Calculated properties

Formula, Symmetry, Functional, Density of states within about 0.2 eV of the Fermi level [states/eV per atom]
Nb4ZnAlC2, P-6m2, HSEsol, 0.360